DFT results

Fe3Al2Si (iron aluminum silicide) (P6_3/mmc) was studied in DFT-r2SCAN, where its N_3d(E_F) of Fe in states/(eV·Fe atom) equals 0.56, its N_3p(E_F) of Al in states/(eV·Al atom) equals 0.11 and its N_3p(E_F) of Si in states/(eV·Si atom) equals 0.15. Within DFT-r2SCAN, intermetallic Sc2ZrNi9 (P6_3/mmc) is found to have a N_3d(E_F) of Sc in states/(eV·Sc atom) of 0.41, a N_4d(E_F) of Zr in states/(eV·Zr atom) of 0.75 and a N_3d(E_F) of Ni in states/(eV·Ni atom) of 0.78. Zr2Ni2Si3 (zirconium nickel silicide) (Cmcm) was studied in DFT-r2SCAN, where its N_4d(E_F) of Zr in states/(eV·Zr atom) equals 0.56, its N_3d(E_F) of Ni in states/(eV·Ni atom) equals 0.43 and its N_3p(E_F) of Si in states/(eV·Si atom) equals 0.12. Sr2In3Bi2 (C2/m) was studied in r2SCAN+rVV10, where its N_4d(E_F) of Sr in states/(eV·Sr atom) equals 0.28, its N_5s(E_F) of In in states/(eV·In atom) equals 0.12, its N_5p(E_F) of In in states/(eV·In atom) equals 0.36, its N_6s(E_F) of Bi in states/(eV·Bi atom) equals 0.045 and its N_6p(E_F) of Bi in states/(eV·Bi atom) equals 0.32. Within DFT-r2SCAN, Th2Ni4ZnSi3 (thorium nickel zinc silicide) (P-4m2) is found to have a N_6d(E_F) of Th in states/(eV·Th atom) of 0.75, a N_5f(E_F) of Th in states/(eV·Th atom) of 0.19, a N_3d(E_F) of Ni in states/(eV·Ni atom) of 0.57, a N_3d(E_F) of Zn in states/(eV·Zn atom) of 0.018 and a N_3p(E_F) of Si in states/(eV·Si atom) of 0.44. Sc2Pd8Te (scandium palladium telluride) (P4/mmm) was studied in DFT-r2SCAN, where its N_3d(E_F) of Sc in states/(eV·Sc atom) equals 0.17, its N_4d(E_F) of Pd in states/(eV·Pd atom) equals 0.16, its N_5s(E_F) of Te in states/(eV·Te atom) equals 0.025 and its N_5p(E_F) of Te in states/(eV·Te atom) equals 0.58. Within DFT-r2SCAN, VPd12Ag3 (P4/mmm) is found to have a N_3d(E_F) of V in states/(eV·V atom) of 1.53, a N_4d(E_F) of Pd in states/(eV·Pd atom) of 1.16 and a N_4d(E_F) of Ag in states/(eV·Ag atom) of 0.089. VNiP2 (vanadium nickel phosphide) (Pnma) was studied in DFT-r2SCAN, where its N_3d(E_F) of V in states/(eV·V atom) equals 0.62, its N_3d(E_F) of Ni in states/(eV·Ni atom) equals 0.30 and its N_3p(E_F) of P in states/(eV·P atom) equals 0.14.